{"compound": "RbGaSbH", "space_group": "No. 156", "system": "Bi_Sb, 1 in 9", "method": "r²SCAN", "computed widest gap near the Fermi level [eV]": 0.916, "computed gap between filled and empty levels [eV]": 0.916}
{"compound": "KH8N3", "space_group": "C2221", "system": "O substituting for N (3-fold site), 1 in 18", "method": "HSE06", "computed widest gap near the Fermi level [eV]": 3.122, "computed gap between filled and empty levels [eV]": 0.000}
{"compound": "Y₃CoAlS₇", "space_group": "No. 173", "method": "HSE06", "remark": "doubtful: the k-points may have missed a band edge, or a crossing of bands", "computed widest gap near the Fermi level [eV]": 1.144, "computed gap between filled and empty levels [eV]": 1.144}
{"compound": "SnSi7C8", "space_group": "Pmm2", "system": "Ge substituting for Si (site 5 of 5), 7.14% Ge", "method": "optB88-vdW", "computed widest gap near the Fermi level [eV]": 1.275, "computed gap between filled and empty levels [eV]": 1.275}
{"compound": "A-type Y2O3", "space_group": "P-3m1", "method": "evGW0@r2SCAN", "computed widest gap near the Fermi level [eV]": 6.077, "computed gap between filled and empty levels [eV]": 6.077, "lab value": "Y2O3 (Ia-3): band gap = 5.6 eV (approximate)"}
{"compound": "SrLa₂O₄", "space_group": "No. 227", "system": "Sc_La, 1 in 8", "method": "HSE12", "computed widest gap near the Fermi level [eV]": 5.373, "computed gap between filled and empty levels [eV]": 5.373}
{"compound": "SrTiO3", "space_group": "R-3c", "system": "neutral Sr vacancy, 40-atom cell", "method": "mBJ", "computed widest gap near the Fermi level [eV]": 2.956, "computed gap between filled and empty levels [eV]": 0.000, "lab value": "SrTiO3 (perovskite): band gap = 3.2 eV (n-type anode, band-gap light photon energy)"}
{"compound": "Ga₂AlAs₃", "space_group": "No. 146", "method": "DD-r2SCANH", "computed widest gap near the Fermi level [eV]": 1.648, "computed gap between filled and empty levels [eV]": 1.648}
{"compound": "NiRe₂O₈", "space_group": "No. 164", "method": "DD-RSH-CAM", "computed widest gap near the Fermi level [eV]": 6.849, "computed gap between filled and empty levels [eV]": 6.849, "largest spin moment on one atom [μB]": 1.858}
{"compound": "Tl₂MoO₄", "space_group": "No. 5", "system": "Cd_Tl (6-fold site), 1 in 8", "method": "HSE06", "computed widest gap near the Fermi level [eV]": 2.871, "computed gap between filled and empty levels [eV]": 0.000}
{"compound": "MgCd₄S₃Se₂", "space_group": "No. 1", "method": "PBEsol", "computed widest gap near the Fermi level [eV]": 0.736, "computed gap between filled and empty levels [eV]": 0.736}
{"compound": "zinc-blende InAs", "space_group": "F-43m", "system": "B substituting for In, 1 in 16", "method": "r2SCAN0", "computed widest gap near the Fermi level [eV]": 1.355, "computed gap between filled and empty levels [eV]": 1.355, "lab value": "undoped InAs (sphalerite, F-43m): band gap = 0.36 eV (at Γ)"}